Calculated properties

We ran LDA on Cd$_{2}$Au$_{2}$ScY in P4/mmm (+1.5% biaxial strain in the (110) plane) and found that its density of states within about 0.2 eV of the Fermi level is 0.508 states/eV per atom.

When Ru$_{2}$Ca$_{2}$N$_{3}$ in C2/m is calculated with HSE06, the density of states within about 0.2 eV of the Fermi level is 0.369 states/eV per atom.